Calculated properties

scalar-relativistic r2SCAN predicts that an isolated neutral Zr–Ru atom pair (different orbitals for different spins, lowest state found) has a net number of unpaired electrons at 0.3 Å of 2, a net number of unpaired electrons at 0.35 Å of 0.00, a net number of unpaired electrons at 0.45 Å of 2, a net number of unpaired electrons at 0.5 Å of 2, a net number of unpaired electrons at 0.6 Å of 2 and a net number of unpaired electrons at 0.7 Å of 2.